Simulation summary

1. layered hexagonal AlN co-doped with 16.7 cat% Ga and 16.7 cat% Gd, held flat, zero external stress, random alloy modelled by one Al32Ga8Gd8N48 SQS: r²SCAN+rVV10 (remark: the same calculation in HSE06 missed its lab check; 4f levels left out) theoretical Eg (counting any defect levels) 2.24 eV
2. aqueous oxidation of the Si-Si bond of Si(AsH2)(SiH3)(OH)-SiH3 (a cluster model of silicon with arsenic) by H2O2, microsolvated by 3 additional H2O, c(etchant) = 1 mol/L, oxidation in multiple steps: PBE0-D3(BJ)/SMD//B3LYP-D4 (remark: this method missed its lab check; in ωB97M-V/SMD it lies below a neighboring minimum, so is no barrier from that side) G(TS2) − G(separated reactants) for H transfer at 25 °C 74.8 kJ mol⁻¹
3. near-interface V_O–F complex for SiO2 on Si0.5Ge0.5(001) pseudomorphically strained to Si, 0.3 Å from interface 1 on the Si0.5Ge0.5 side: r²SCAN (remark: one site in one model; not checked against measurements) passivation reaction energy relative to F2 molecules, with the Fermi level at Si0.5Ge0.5 midgap (negative if exothermic) -3.67 eV, passivation reaction energy (negative if exothermic) from HF, releasing 1/2 H2, Fermi level at mid-gap of Si0.5Ge0.5 -0.85 eV
4. 4H-SiC:V (P63mc, [V] = 1.3×10²¹ cm⁻³, 2.78% of C sites), periodic dopant array (neutral), hexagonal site, first shell 4 Si, lattice not relaxed for doping (undoped r2SCAN), Cs point group at the site, without SOC: TASK on r²SCAN geometries (remark: not checked against measurements; another form is close in energy, and other methods may prefer it) theoretical band center of the lowest spin-minority impurity band in the band gap, measured from the valence band maximum 0.68 eV, theoretical minimum energy of the lowest spin-minority impurity band in the band gap, measured from the valence band maximum 0.61 eV, theoretical EIB,top − E_VBM for the lowest minority-spin in-gap impurity band 0.73 eV, electron filling of the lowest-energy minority-spin impurity band in the bandgap 100 %, share on V of the lowest minority-spin impurity band in the gap 43 %, projected weight on the vanadium dopant's neighbours of the lowest minority-spin impurity band in the band gap 24 %
5. Si–O bond scission by H2PO4⁻(aq) in the As-doped oxide cluster model Si(OH)3-OAs(OH)2, 3 additional explicit H₂O, etchant at 1 mol L⁻¹, associative reaction path: ωB97M-V/C-PCM//B3LYP-D4 (remark: this method missed its lab check; the change with temperature is unreliable) base-10 logarithm of the per-bond Eyring rate in s⁻¹ at 80 °C and an etchant concentration of 1 mol L⁻¹ 4.0, base-10 logarithm of the per-bond Eyring rate in s⁻¹ at 160 °C and an etchant concentration of 1 mol L⁻¹ 3.7
6. reaction Pt(CH3)2(CO)2(g) + 5/3 O3(g) → Pt(s) + 2/3 CO2(g) + 2 CO(g) + 5/3 O2(g) + 4/3 CH4(g) + 1/3 H2O(g): rev-vdW-DF2 (remark: this method missed its lab check, putting depositions too far uphill) reaction energy (electronic) -5.69 eV, free energy of reaction, ΔGr, at 200 °C and a partial pressure of 1 bar for each gas -7.79 eV, free energy of reaction, ΔGr, at 300 °C and a partial pressure of 1 bar for each gas -8.21 eV, free energy of reaction, ΔGr, at 400 °C and a partial pressure of 1 bar for each gas -8.62 eV
7. 2-electron reduction of aqueous [GeCl3(OH)2]⁻ to [GeCl3]⁻ with uptake of 2 H⁺ and loss of 2 H2O: PBE0-D3(BJ)/SMD//B3LYP-D4 with 12 explicit outer waters (remark: the method's mean absolute error on like measurements is 0.19 V) E° vs SHE 0.06 V
8. Al5W in P6_322, #182, (V_Al–N_i) defect complex, V_Al(6g): r²SCAN + defect scattering theory (remark: not checked against measurements; only the initial slope, as a whole at.% may add far less; may not be converged with the cell's size; probably only metastable against splitting into two defects) isotropic average of the dilute-limit defect resistivity per at.% 28.8 μΩ cm per at.%, a-axis residual resistivity per atomic percent in the dilute limit 28.0 μΩ cm per at.%, dilute-limit defect resistivity per at.% for current along c 30.5 μΩ cm per at.%
9. zincite (ZnO), (Sn_Zn–Al_Zn) defect complex, charge +1, Cs symmetry, local vibrational mode: the highest of 7, mainly a stretch of O-Al: r²SCAN (remark: its lab check passed, but had no case like this; the structure may be metastable in r2SCAN) Δω_harm (¹⁶O → ¹⁸O at an O site 1.76 Å from the defect Al) -22.6 cm⁻¹
10. reaction HfCp2Cl* → HfCp2* + Cl* on Si-terminated HfSi(210) (axes b < c < a): rev-vdW-DF2 (remark: this method puts whole depositions too far uphill) reaction energy at infinite separation of the adsorbed species 0.74 eV
11. Ga vacancy near the Al2O3/As-terminated In0.5Ga0.5As(001) interface, 2.4 Å into the In0.5Ga0.5As from interface 2, lower As-terminated (001) In0.5Ga0.5As surface against Al2O3, 4 As nearest neighbours: r²SCAN (remark: one site in one model; one charge is only metastable; not converged with the cell's size; the same calculation in HSE06 missed its lab check) thermodynamic charge transition level ε(-2/-3) referenced to the In0.5Ga0.5As valence band maximum 0.53 eV
12. reaction Ni(iPr-dad)2* → Ni(iPr-dad)* + iPr-dad* on Al/Ni-terminated NiAl(110) precovered with 1.8 CH3CH(CH2)CH3 per nm², 1.64 nm² cell, iPr-dad: 1,4-diisopropyl-1,4-diazabutadiene: optB88-vdW//rev-vdW-DF2 (remark: the same calculation in rev-vdW-DF2 missed its lab check on clean surfaces' barriers; any barrier to entering the layer is left out; DFT didn't follow the whole path) transition-state energy relative to the gas-phase reactant -0.73 eV
13. the aqueous equilibrium [ZnI(H2O)5]⁺ + I⁻ ⇌ [ZnI2(H2O)2] + 3 H2O: PBE0-D3(BJ)/SMD//B3LYP-D4 with 12 explicit outer waters (remark: the same calculation in ωB97M-V/SMD missed its lab check; the method's mean absolute error on like measurements is 3.3 log units) log10 of the stability constant at 25 °C 2.8
14. oxidative-addition channel of the gas-phase Rh(acac)(CO) + HF reaction leading to RhH(acac)F(CO), acac: acetylacetonate: PW6B95-D3(BJ)//ωB97X-D3(BJ) (remark: the same calculation in ωB97M-V missed its lab check on activation energies) ΔH‡(298 K) relative to separated reactants on the singlet surface 19.5 kJ mol⁻¹
15. reaction Rh(CH2CHCHCH2)(Cp)* → Rh(CH2CHCCH2)(Cp)* + H* on Rh(111) precovered with 12.7 H per nm², surface cell area 1.57 nm²: optB88-vdW//rev-vdW-DF2 (remark: the same calculation in rev-vdW-DF2 missed its lab check on clean surfaces' barriers; the barrier may be too high, as the path starts above the reactants' lowest state; it binds differently on the clean surface) ΔEa,app (covered − clean), with gas-phase reference states 1.78 eV
16. amorphous phase of In-Ga-Zn-O with 4:1:1 cation stoichiometry, In atom (bonded to 5 O; 3.30 Å from the defect) at interstitial H (charge -1; as H on metal; nearest metals Zn at 1.7 Å, In at 1.8 Å, Ga at 2.8 Å, In at 3.3 Å and In at 3.4 Å): r²SCAN (remark: not checked against measurements; a learned potential made the glass; usually not the lowest form at this charge; without the cell's charged background, about 0.2 eV higher per unit of positive charge; with the core hole its sign may differ) initial-state In 1s core-level shift (CLS) from the mean In binding energy in the defect-free film -0.28 eV, In 1s binding energy shift in the initial-state approximation, relative to the same atom without the defect 0.15 eV
17. atomic Cl adsorbed on Si-terminated C54-TiSi2(111) precovered with 10.3 CH3 per nm², surface cell area 1.36 nm²: rev-vdW-DF2 (remark: this method missed its lab check on clean surfaces; the surface itself rearranges; the layer rearranges into a higher form than its reference, and a lower one may exist; an adsorbed state may be short-lived; the layer has a lower arrangement that the search missed; may include a further rebuilding of the surface) adsorption energy, with more negative values meaning stronger binding -3.01 eV
18. fluorinated (-111) surface of monoclinic HfO2 with 18.3 F atoms per nm², top Hf atom (originally bonded to 6 F; already out on the surface, 6.3 Å from its lattice site) carrying 2 THF, rebuilt surface, 1.31 nm² simulation cell: r²SCAN+rVV10 (remark: the surface has many rebuilt forms, and lower ones may exist; the surface is metastable, as it has a lower form) Bader charge of the Hf atom 2.87 e, overall QTAIM (Bader) charge of the ligands 0.25 e, outward displacement of the Hf atom -0.07 Å, d_min(Hf–surface) 2.13 Å, residual coordination number of the Hf atom to the surface 3
19. NiSi(010) (clean surface, Pnma indexing, b = shortest axis), O atom (bonded to C; one of 2 alike) of intact adsorbed CoCp(CO)2, coverage 0.89 × 10¹⁴ cm⁻²: r²SCAN+rVV10 (remark: the thin slab distorts; the surface is metastable, as it has a lower form; partly dissociated, with a bond stretched by over 18%) z − z(top heavy atom of the adsorbate-free surface) 3.0 Å
20. monoclinic ZrO2 in P2_1/c, #14, (F_i–Sr_Zr) defect complex, ground-state configuration in each charge state: DD-r²SCAN (remark: not checked against measurements) relaxation volume in charge state -3 with the Fermi level at the valence band maximum 19.1 Å3, relaxation volume of the defect with charge -3, electron chemical potential at the CBM 18.1 Å3, dE_f/dε_∥ ((001) biaxial strain, tension positive, charge state -3, EF = E_VBM) -262 meV/%, strain coefficient of the formation energy for uniaxial stress along [100], tension positive, charge state q = -3, EF = VBM -168 meV/%
21. diffusion of F within the plane of the Σ3 (111)/[1-10] symmetric tilt GB of FCC Ir: RPBE (remark: the same calculation in r2SCAN missed its lab check) segregation energy relative to the most stable site in bulk Ir (negative = favourable) -0.26 eV
22. gas-phase abstraction Rh(C2H4)2(acac) + O → Rh(CH3C(O)CHC(CH2)O)(C2H4)2 + OH, acac: acetylacetonate: ωB97X-D3(BJ) entropy of activation at 298 K and 1 bar relative to the separated reactants on the triplet path -111.3 J/(mol K), ZPE correction to ΔH‡ (triplet surface, relative to separated reactants) -15.8 kJ mol⁻¹
23. CoSi2 in Fm-3m, fluorite-type structure, in shear on (110) along [1-10], other stresses relaxed: RPBE (remark: past the first instability in r2SCAN) Cauchy shear stress τ under 42% shear deformation 22.0 GPa, Cauchy shear stress τ under 45.5% shear deformation 23.5 GPa, Cauchy shear stress τ under 49% shear deformation 24.1 GPa, Cauchy shear stress τ under 52.5% shear deformation 24.0 GPa, Cauchy shear stress τ under 56% shear deformation 22.8 GPa
24. (2×1) dimer reconstruction of silicon (100) bearing one chemisorbed hydrogen atom on each dimer atom, reaction Si-H* + PCl3 → Si-PCl2* + HCl (ligand exchange on a hydrogen-ended surface), 1.18 nm² supercell: HSE06-D3(BJ)//r²SCAN+rVV10 with a ωB97M-V cluster correction (remark: not checked against measurements; a lower path may exist) energy barrier relative to the adsorbed reactants 2.39 eV, barrier height measured from the separated reactants 1.98 eV, ΔE‡_rev (adsorbed products → TS) 2.42 eV, maximum rise in energy from any state to a later one on the full reaction and desorption profile 2.39 eV
25. Si–O bond cleavage by H2O in the PSG cluster model SiF3-OPO(OH)2 in aqueous solution, model with 3 extra explicit waters, reacting associatively in pure water: LC-ωPBE-D3(BJ)/SMD//B3LYP-D4 (remark: this method missed its lab check; the change with temperature is unreliable) log10 of the Eyring rate constant per bond (s⁻¹) in pure water at 80 °C 8.4, log10 of the Eyring rate constant per bond (s⁻¹) in pure water at 160 °C 9.3
26. InGaZnO4:Zr (R3m) at a doping concentration of 4.9×10²⁰ cm⁻³ (4% of Zn replaced), non-SOC calculation, crystal with distinct Ga and Zn layers, ordered array of charge-neutral dopants, undoped lattice constants from r2SCAN: r²SCAN (remark: not checked against measurements) number of free electrons per dopant atom 2
27. amorphous HfO2 on amorphous InGaZn4O7, O atom (bonded to 1 Ga at 1.80 Å and 2 Zn at 1.91 to 2.00 Å; 0.8 Å from the defect's centre; 2.6 Å into the amorphous InGaZn4O7 from the interface) at an O vacancy (charge +2; 2.0 Å into the amorphous InGaZn4O7 from the interface) in a stack: HSE06 ΔSCF (remark: atoms' shifts narrowly missed their lab check; one small model of the interface; includes a wider rearrangement of the stack; atoms move off their sites) EB − ⟨EB⟩ for O 1s (average taken inside the amorphous InGaZn4O7 without the defect) 0.71 eV
28. amorphous oxide of In and Ga in the atomic ratio 1:5, Ga atom (bonded to 4 O; 2.76 Å from the defect) at an O vacancy (charge 0; the missing O was bonded to 4 Ga; nearest metals Ga at 1.9 Å, Ga at 1.9 Å, Ga at 2.4 Å, Ga at 2.8 Å and Ga at 3.1 Å): r²SCAN (remark: not checked against measurements; a learned potential made the glass; includes a lasting rearrangement of the glass; with the core hole its sign may differ) initial-state Ga 1s core-level shift (CLS) from the mean Ga binding energy in the defect-free film -0.15 eV, Ga 1s binding energy shift in the initial-state approximation, relative to the same atom without the defect -0.10 eV
29. pristine cobalt (0001) substrate, surface Co atom (bonded to 9 Co, and to Si of the adsorbate; level with the adsorbate-free surface's top heavy atom) beside reacted SiMe3(NHSiMe3) (split into C5H16NSi2 (on Co) and CH3 (on Co)), coverage 0.68 × 10¹⁴ cm⁻²: r²SCAN ΔSCF on r²SCAN+rVV10 geometries (remark: its lab check passed, but had no case like this; other products may be lower; about the mean of a spin-split line) Co 2p3/2 chemical shift referenced to the substrate's own Co 2p3/2 line -0.04 eV, Co 2p3/2 core-level shift excluding final-state screening, relative to the same line of the substrate -0.15 eV, screening component of the substrate-referenced cobalt 2p3/2 binding-energy shift 0.11 eV
30. amorphous In-Ga oxide (In:Ga = 1:2), Ga atom (bonded to 4 O at 1.80 to 1.90 Å) (the 4th highest in coupling of 5 such), defect-free, quenched sample 6: HSE06 on r²SCAN geometries (remark: such values missed their lab check; a learned potential made the glass) ⁷¹Ga quadrupolar coupling constant C_Q -16.4 MHz
31. the gas-phase oxidative addition Ni(CO)3 + H2S → NiH(SH)(CO)3: PW6B95-D3(BJ)//ωB97X-D3(BJ) (remark: the same calculation in ωB97M-V missed its lab check on activation energies) ΔH‡(298 K) relative to separated reactants on the singlet surface 97.5 kJ mol⁻¹
32. reaction Ta(NH3)Cp(CO)2* → TaCp(CO)2* + NH3* on N-terminated ε-TaN(10-11): RPBE//rev-vdW-DF2 (remark: a bond is so stretched that an adsorbate may be little more than its pieces; a pose with a barely broken bond is lower; further bonds break past the saddle) forward barrier Ea,fwd, referenced to the adsorbed reactant 0.47 eV